Relaxed structures from a DFT study of these cases, among others:
- the reaction 1/2 Cl2(g) → Cl(surface) on initially bare Pd(111), after adsorbing 1.3 Cl per nm²
- the reaction Cl(g) → Cl(surface) on initially bare Pd(111), after adsorbing 1.3 Cl per nm²
- the reaction HCl(g) → Cl(surface) + 1/2 H2(g) on initially bare Pd(111), after adsorbing 1.3 Cl per nm²
- the removal of one surface atom as Pd(g) on initially bare Pd(111), after adsorbing 1.3 Cl per nm²
- the removal of one surface atom as Pd(g) on bare Pd(111)
- the reaction 1/2 Cl2(g) → Cl(surface) on initially bare Pd(111), after adsorbing 3.8 Cl per nm²
- the reaction Cl(g) → Cl(surface) on initially bare Pd(111), after adsorbing 3.8 Cl per nm²
- the reaction HCl(g) → Cl(surface) + 1/2 H2(g) on initially bare Pd(111), after adsorbing 3.8 Cl per nm²

They can include metastable forms and reference structures, such as a clean host or a free molecule. Learned potentials proposed many of the starting structures, and made any amorphous part.

The surface at one coverage (ClPd60, net moment 24 μB), relaxed in r2SCAN+rVV10 with the first 24 atoms held:
61
Lattice="9.5295 0 0 -4.7647 8.2528 0 0 0 28" pbc="T T F"
Pd 3.176 0 2
Pd 7.941 0 2
Pd 0.794 1.376 2
Pd 5.559 1.376 2
Pd -1.588 2.751 2
Pd 3.176 2.751 2
Pd 0.794 4.126 2
Pd 5.559 4.126 2
Pd -1.588 5.502 2
Pd 3.177 5.502 2
Pd -3.971 6.877 2
Pd 0.794 6.877 2
Pd 1.588 0 4.246
Pd 6.353 0 4.246
Pd -0.794 1.376 4.246
Pd 3.971 1.376 4.246
Pd 1.588 2.751 4.246
Pd 6.353 2.751 4.246
Pd -0.794 4.126 4.246
Pd 3.971 4.126 4.246
Pd -3.176 5.502 4.246
Pd 1.588 5.502 4.246
Pd -0.794 6.877 4.246
Pd 3.971 6.877 4.246
Pd 4.764 0.003 6.488
Pd 2.383 1.376 6.483
Pd 7.145 1.377 6.488
Pd 4.766 2.75 6.485
Pd 0.001 2.752 6.486
Pd -2.382 4.127 6.483
Pd 2.38 4.125 6.488
Pd 0 5.499 6.488
Pd 4.767 5.503 6.488
Pd -2.384 6.878 6.485
Pd 2.382 6.878 6.486
Pd -4.762 8.252 6.488
Pd 7.941 0 8.724
Pd 0.796 1.381 8.719
Pd 3.181 2.748 8.718
Pd -1.584 2.755 8.719
Pd 5.561 4.121 8.718
Pd -1.593 5.504 8.718
Pd 3.176 5.503 8.724
Pd 0.795 6.878 8.724
Pd -1.593 8.252 8.718
Pd 5.567 1.362 8.752
Pd 0.802 4.141 8.752
Pd 5.543 6.878 8.752
Pd 1.607 0.009 10.978
Pd 6.322 0.056 10.997
Pd -0.785 1.391 10.968
Pd 3.955 1.389 10.978
Pd 1.586 2.731 10.978
Pd 6.351 2.772 10.978
Pd -0.81 4.115 10.978
Pd 3.979 4.113 10.968
Pd 1.557 5.448 10.998
Pd -3.157 5.495 10.978
Pd -0.81 6.878 10.968
Pd 4.035 6.878 10.998
Cl 2.384 6.879 12.797

The surface at one coverage (Cl3Pd60, net moment 24.4 μB), relaxed in r2SCAN+rVV10 with the first 24 atoms held:
63
Lattice="9.5295 0 0 -4.7647 8.2528 0 0 0 28" pbc="T T F"
Pd 3.176 0 2
Pd 7.941 0 2
Pd 0.794 1.376 2
Pd 5.559 1.376 2
Pd -1.588 2.751 2
Pd 3.176 2.751 2
Pd 0.794 4.126 2
Pd 5.559 4.126 2
Pd -1.588 5.502 2
Pd 3.177 5.502 2
Pd -3.971 6.877 2
Pd 0.794 6.877 2
Pd 1.588 0 4.246
Pd 6.353 0 4.246
Pd -0.794 1.376 4.246
Pd 3.971 1.376 4.246
Pd 1.588 2.751 4.246
Pd 6.353 2.751 4.246
Pd -0.794 4.126 4.246
Pd 3.971 4.126 4.246
Pd -3.176 5.502 4.246
Pd 1.588 5.502 4.246
Pd -0.794 6.877 4.246
Pd 3.971 6.877 4.246
Pd 4.765 0 6.482
Pd 9.523 0 6.489
Pd 2.385 1.38 6.489
Pd 7.15 1.37 6.489
Pd 0 2.751 6.482
Pd 4.759 2.751 6.489
Pd -2.38 4.131 6.489
Pd 2.385 4.121 6.489
Pd -0.006 5.501 6.489
Pd 4.765 5.502 6.482
Pd -2.38 6.872 6.489
Pd 2.385 6.882 6.489
Pd 3.179 0 8.713
Pd 0.793 1.377 8.713
Pd 5.558 1.373 8.713
Pd -1.586 2.751 8.713
Pd 0.793 4.124 8.713
Pd 5.557 4.128 8.713
Pd 3.179 5.502 8.713
Pd 0.793 6.879 8.713
Pd 5.557 6.875 8.713
Pd 7.941 0 8.8
Pd 3.176 2.75 8.8
Pd -1.588 5.501 8.801
Pd 1.588 0 10.944
Pd 6.353 2.751 10.944
Pd 1.589 5.502 10.944
Pd 6.382 0 10.997
Pd 3.956 1.401 10.997
Pd 8.721 1.351 10.997
Pd 1.618 2.751 10.997
Pd 3.956 4.102 10.997
Pd -0.808 4.152 10.998
Pd -3.147 5.502 10.997
Pd -0.808 6.853 10.997
Pd 3.956 6.903 10.997
Cl 4.765 0.001 12.83
Cl 0.001 2.752 12.83
Cl 4.765 5.503 12.83

The surface at one coverage (Cl4Pd60, net moment 24 μB), relaxed in r2SCAN+rVV10 with the first 24 atoms held:
64
Lattice="9.5295 0 0 -4.7647 8.2528 0 0 0 28" pbc="T T F"
Pd 3.176 0 2
Pd 7.941 0 2
Pd 0.794 1.376 2
Pd 5.559 1.376 2
Pd -1.588 2.751 2
Pd 3.176 2.751 2
Pd 0.794 4.126 2
Pd 5.559 4.126 2
Pd -1.588 5.502 2
Pd 3.177 5.502 2
Pd -3.971 6.877 2
Pd 0.794 6.877 2
Pd 1.588 0 4.246
Pd 6.353 0 4.246
Pd -0.794 1.376 4.246
Pd 3.971 1.376 4.246
Pd 1.588 2.751 4.246
Pd 6.353 2.751 4.246
Pd -0.794 4.126 4.246
Pd 3.971 4.126 4.246
Pd -3.176 5.502 4.246
Pd 1.588 5.502 4.246
Pd -0.794 6.877 4.246
Pd 3.971 6.877 4.246
Pd 4.764 -0.001 6.488
Pd 9.529 -0.001 6.488
Pd 2.382 1.375 6.488
Pd 7.147 1.375 6.488
Pd 0 2.75 6.488
Pd 4.764 2.75 6.488
Pd 2.382 4.126 6.488
Pd 7.147 4.126 6.488
Pd 0 5.501 6.488
Pd 4.764 5.501 6.488
Pd -2.383 6.877 6.488
Pd 2.382 6.877 6.488
Pd 3.181 0.008 8.736
Pd 7.946 0.008 8.736
Pd 0.799 1.365 8.736
Pd 5.564 1.365 8.736
Pd 3.165 2.75 8.736
Pd 7.93 2.75 8.736
Pd 0.799 4.134 8.736
Pd 5.564 4.134 8.736
Pd -1.584 5.492 8.736
Pd 3.181 5.492 8.736
Pd 0.783 6.876 8.736
Pd 5.548 6.876 8.736
Pd 1.571 0.028 10.98
Pd 6.336 0.028 10.98
Pd 3.954 1.346 10.981
Pd 8.719 1.346 10.981
Pd 1.621 2.75 10.98
Pd 6.386 2.75 10.98
Pd -0.811 4.155 10.98
Pd 3.954 4.155 10.98
Pd 1.571 5.473 10.981
Pd 6.336 5.473 10.981
Pd -0.761 6.877 10.98
Pd 4.004 6.877 10.98
Cl 0.001 2.752 12.823
Cl 4.765 2.752 12.823
Cl -2.382 6.878 12.823
Cl 2.383 6.878 12.823

The surface at one coverage (Cl6Pd60, net moment 25 μB), relaxed in r2SCAN+rVV10 with the first 24 atoms held:
66
Lattice="9.5295 0 0 -4.7647 8.2528 0 0 0 28" pbc="T T F"
Pd 3.176 0 2
Pd 7.941 0 2
Pd 0.794 1.376 2
Pd 5.559 1.376 2
Pd -1.588 2.751 2
Pd 3.176 2.751 2
Pd 0.794 4.126 2
Pd 5.559 4.126 2
Pd -1.588 5.502 2
Pd 3.177 5.502 2
Pd -3.971 6.877 2
Pd 0.794 6.877 2
Pd 1.588 0 4.246
Pd 6.353 0 4.246
Pd -0.794 1.376 4.246
Pd 3.971 1.376 4.246
Pd 1.588 2.751 4.246
Pd 6.353 2.751 4.246
Pd -0.794 4.126 4.246
Pd 3.971 4.126 4.246
Pd -3.176 5.502 4.246
Pd 1.588 5.502 4.246
Pd -0.794 6.877 4.246
Pd 3.971 6.877 4.246
Pd 2.384 1.375 6.48
Pd 7.144 1.375 6.479
Pd -0.002 2.752 6.479
Pd 4.765 2.756 6.497
Pd 2.383 4.128 6.479
Pd 7.141 4.124 6.497
Pd 0.003 5.505 6.497
Pd 4.768 5.497 6.497
Pd -2.382 6.875 6.479
Pd 2.376 6.879 6.497
Pd 0 8.247 6.497
Pd 4.763 8.25 6.48
Pd 7.936 0.016 8.728
Pd 0.794 1.374 8.718
Pd 5.544 1.376 8.723
Pd 7.936 2.733 8.727
Pd 3.163 2.763 8.728
Pd 0.81 4.121 8.727
Pd -1.582 5.489 8.723
Pd 3.182 5.514 8.723
Pd -3.955 6.881 8.728
Pd -1.601 8.24 8.729
Pd 5.557 4.126 8.805
Pd 0.793 6.878 8.804
Pd 4.02 1.375 10.908
Pd -0.819 4.168 10.907
Pd 3.945 6.834 10.909
Pd 8.705 1.374 10.995
Pd 1.605 2.775 10.995
Pd 6.325 2.763 11.024
Pd 3.994 4.143 11.023
Pd 1.591 5.531 11.023
Pd 6.355 5.471 11.022
Pd -0.769 6.859 11.023
Pd -3.161 8.224 10.998
Pd 1.561 8.24 11.022
Cl 2.754 1.367 12.867
Cl -0.179 3.056 12.854
Cl 4.592 7.926 12.866
Cl 6.283 1.369 12.967
Cl 2.816 4.874 12.966
Cl -1.944 6.112 12.967

The surface at one coverage (Cl9Pd60, net moment 23 μB), relaxed in r2SCAN+rVV10 with the first 24 atoms held:
69
Lattice="9.5295 0 0 -4.7647 8.2528 0 0 0 28" pbc="T T F"
Pd 3.176 0 2
Pd 7.941 0 2
Pd 0.794 1.376 2
Pd 5.559 1.376 2
Pd -1.588 2.751 2
Pd 3.176 2.751 2
Pd 0.794 4.126 2
Pd 5.559 4.126 2
Pd -1.588 5.502 2
Pd 3.177 5.502 2
Pd -3.971 6.877 2
Pd 0.794 6.877 2
Pd 1.588 0 4.246
Pd 6.353 0 4.246
Pd -0.794 1.376 4.246
Pd 3.971 1.376 4.246
Pd 1.588 2.751 4.246
Pd 6.353 2.751 4.246
Pd -0.794 4.126 4.246
Pd 3.971 4.126 4.246
Pd -3.176 5.502 4.246
Pd 1.588 5.502 4.246
Pd -0.794 6.877 4.246
Pd 3.971 6.877 4.246
Pd 2.378 1.384 6.477
Pd 7.148 1.373 6.495
Pd -0.017 2.745 6.513
Pd 4.764 2.758 6.491
Pd 2.385 4.128 6.485
Pd 7.15 4.11 6.514
Pd -0.008 5.489 6.471
Pd 4.774 5.504 6.492
Pd -2.389 6.87 6.488
Pd 2.388 6.866 6.474
Pd -0.008 8.247 6.454
Pd -4.764 8.251 6.501
Pd 3.149 0.018 8.696
Pd 0.762 1.38 8.749
Pd 5.54 1.386 8.696
Pd 3.169 2.767 8.743
Pd 0.798 4.125 8.709
Pd -1.578 5.499 8.739
Pd 0.808 6.888 8.665
Pd 3.183 8.251 8.736
Pd 5.583 4.118 8.768
Pd 3.218 5.498 8.753
Pd -3.962 6.869 8.768
Pd 7.914 2.724 8.86
Pd 6.408 0.059 10.916
Pd 3.938 1.45 10.909
Pd 1.668 5.544 10.89
Pd -0.806 6.885 10.872
Pd 1.522 0.04 10.984
Pd 1.566 2.752 10.98
Pd 4.038 4.137 11.012
Pd -3.161 5.512 11.008
Pd 4.008 6.932 11.002
Pd -0.713 4.197 11.063
Cl 7.501 2.2 11.251
Cl -0.15 8.243 12.697
Cl 0.79 4.834 12.899
Cl 1.145 1.252 13.082
Cl 4.285 3.484 13.286
Cl -2.778 5.609 13.335
Cl 3.48 7.276 13.279
Pd 8.532 1.183 14.026
Pd 6.46 3.46 14.095
Cl 6.389 1.283 14.942
Cl -0.915 3.313 14.973

The surface at one coverage (Cl12Pd60, net moment 20.7 μB), relaxed in r2SCAN+rVV10 with the first 24 atoms held:
72
Lattice="9.5295 0 0 -4.7647 8.2528 0 0 0 28" pbc="T T F"
Pd 3.176 0 2
Pd 7.941 0 2
Pd 0.794 1.376 2
Pd 5.559 1.376 2
Pd -1.588 2.751 2
Pd 3.176 2.751 2
Pd 0.794 4.126 2
Pd 5.559 4.126 2
Pd -1.588 5.502 2
Pd 3.177 5.502 2
Pd -3.971 6.877 2
Pd 0.794 6.877 2
Pd 1.588 0 4.246
Pd 6.353 0 4.246
Pd -0.794 1.376 4.246
Pd 3.971 1.376 4.246
Pd 1.588 2.751 4.246
Pd 6.353 2.751 4.246
Pd -0.794 4.126 4.246
Pd 3.971 4.126 4.246
Pd -3.176 5.502 4.246
Pd 1.588 5.502 4.246
Pd -0.794 6.877 4.246
Pd 3.971 6.877 4.246
Pd 4.755 0 6.456
Pd 2.383 1.385 6.495
Pd 7.151 1.369 6.45
Pd -0.003 2.752 6.509
Pd 4.746 2.763 6.485
Pd 7.136 4.119 6.471
Pd 0.001 5.485 6.489
Pd 4.756 5.494 6.514
Pd -2.398 6.871 6.471
Pd 2.386 6.872 6.464
Pd -4.76 8.244 6.478
Pd 2.369 4.125 6.556
Pd 3.183 0.015 8.699
Pd 7.962 0.027 8.699
Pd 0.82 1.374 8.722
Pd 5.518 1.384 8.653
Pd -1.581 2.766 8.709
Pd 5.53 4.172 8.75
Pd -1.557 5.497 8.703
Pd 0.822 6.898 8.663
Pd 3.161 2.758 8.841
Pd 3.164 5.549 8.772
Pd -3.939 6.886 8.765
Pd 0.79 4.119 8.861
Cl 6.407 2.869 10.784
Pd -0.746 6.942 10.818
Pd 6.41 0.239 10.88
Pd -0.588 1.46 10.944
Pd 1.703 0.043 11.032
Pd -3.008 5.564 11.007
Pd 4.068 7.039 10.995
Pd 4.012 4.407 11.117
Pd 1.663 5.817 11.084
Cl 3.161 2.1 11.339
Cl 0.356 3.742 11.251
Pd 4.329 0.482 12.595
Cl 8.123 0.992 13.144
Cl -2.189 4.996 13.23
Cl 0.761 6.845 13.302
Cl 3.963 5.206 13.357
Cl -3.15 8.105 13.471
Cl 4.921 2.141 14.215
Pd -0.177 4.988 14.375
Pd 0.4 1.524 14.481
Pd 3.151 3.527 14.743
Cl -0.904 3.127 15.528
Cl 1.704 5.048 15.705
Cl 2.153 1.851 15.971
